tetragonal AuAgIn [#107], (1 1 0) slab, 15.2 Å thick / MVS / electron work function 4.38 eV
hexagonal Zr3PtNi2Zn3 [#189], (10-10) slab, 12.0 Å thick / DFT (PBEsol) / electron work function 3.86 eV
tetragonal cobalt distannide [#140], (1 0 0) slab, 6.3 Å thick / HSE06 hybrid DFT / electron work function 4.31 eV
CuSn2, thin (001)-oriented layer, thickness: approx. 12 Å / r2SCAN meta-GGA / electron work function 4.55 eV